Calculations on the reaction C2H5S* + H2O → C2H6S + OH* at a full inhibitor layer of diethyl sulfide (bound by Et2S → C2H5S* + C2H5*; 2.7 per nm²) on clean W(110) (1.48 nm² cell, gas at 10 Pa) with transition-state theory on optB88-vdW//r2SCAN+rVV10 (remark: r2SCAN+rVV10 missed its lab check on layers' densities and losses; the loss may only thin the layer; the reference surface relaxed to a lower form) yield a log10 of the net rate per site in s⁻¹ at 150 °C, ignoring competing reactions of -12.5, a log10 of the net rate per site in s⁻¹ at 250 °C, ignoring competing reactions of -9.1, a log10 of the net rate per site in s⁻¹ at 350 °C, ignoring competing reactions of -6.8 and a log10 of the net rate per site in s⁻¹ at 450 °C, ignoring competing reactions of -5.1. Calculations on the reaction Ru(EtCp)(NC4H4) → Ru(NC4H4)* + EtCp* (Ru(EtCp)(NC4H4) = (ethylcyclopentadienyl)(pyrrolyl)ruthenium) on TiN(100) (clean surface) (1.16 nm² cell, gas at 10 Pa) with transition-state theory on r2SCAN+rVV10 (remark: this method missed its lab check on sticking probabilities; a lower, reacted state exists; crowded by its periodic images; with estimated vibrations) yield a log10 A (s⁻¹), reaction from the adsorbed state, 250 °C of 13.4 and a log10(k/s⁻¹) from the adsorbed state at 250 °C of -1.7. With ωB97M-V//r2SCAN+rVV10, we obtain for tricarbonyl(trimethylenemethane)ruthenium adsorbed on aminated (001) facet of monoclinic HfO2 with bridge sites occupied by NH2 at 3.8 groups/nm² and OH at 3.8 groups/nm² (1.06 nm² cell) (remark: not checked against measurements; a lower, reacted state exists; the slab has a lower form) a molecular E_ads, negative for exothermic adsorption of -0.74 eV. With transition-state theory on optB88-vdW//r2SCAN+rVV10, we obtain for the reaction [C2H6N]* + Ru(EtCp)2 → EtCp* + [C2H6N]Ru(EtCp) (Ru(EtCp)2 = bis(ethylcyclopentadienyl)ruthenium) at a full inhibitor layer of (dimethylamino)trimethylsilane (bound by SiMe3(NMe2) → SiC3H9* + C2H6N*; 0.7 per nm²) on dried amorphous SiO2, with strained, exposed Si and 1.4 free OH per nm² (1.45 nm² cell, gas at 10 Pa) (remark: not checked against measurements; a higher saddle may lie on the way; from a constrained structure, not a true saddle; one patch of a glass that a learned potential made; the slab has a lower form; with estimated vibrations) a log10(k/s⁻¹) from the adsorbed state at 250 °C of -30.8. Calculations on tricarbonyl(trimethylenemethane)ruthenium adsorbed on a full inhibitor layer of aniline (bound by aniline → C6H6N* + ½ H2; 4.0 per nm²) on Ru(0001) surface covered by a quarter monolayer of oxygen on hcp sites in a (2×2) pattern (1.76 nm² cell) with rev-vdW-DF2//r2SCAN+rVV10 (remark: not checked against measurements) yield a molecular E_ads, negative for exothermic adsorption of -0.37 eV. Calculations on the reaction HfCp(OMe)3 → Hf(OMe)3* + C5H5* (HfCp(OMe)3 = (cyclopentadienyl)trimethoxohafnium) at a full inhibitor layer of butanethiol (bound by BuSH → C4H9S* + ½ H2; 6.1 per nm²) on clean Cu(111) (1.48 nm² cell, gas at 10 Pa) with transition-state theory on rev-vdW-DF2//r2SCAN+rVV10 (remark: not checked against measurements; a structure isn't fully relaxed; a surface atom is drawn up, over an unknown barrier; from a constrained structure, not a true saddle; its electronic state is in doubt; the final products' energy is unknown; with estimated vibrations) yield a log10 of the net rate per site in s⁻¹ at 150 °C, ignoring competing reactions of -48.7, a log10 of the net rate per site in s⁻¹ at 250 °C, ignoring competing reactions of -40.1 and a log10 of the net rate per site in s⁻¹ at 350 °C, ignoring competing reactions of -34.2.